Simulation summary

Task: estimate the r²SCAN result for substitutional Pd on the Zr site in amorphous Cu50Zr50 (avg. over sites) (remark: a learned potential made the glass).
Answer: atomic magnetic moment of Pd 0 Bohr magnetons and distance from Pd to its nearest neighbor 2.67 Å

Task: estimate the r²SCAN result for the Pd_Zr defect in Zr (space group P63/mmc, #194).
Answer: Pd magnetic moment 0 Bohr magnetons, V_rel -12.0 Å3 and closest Pd-Zr contact 3.10 Å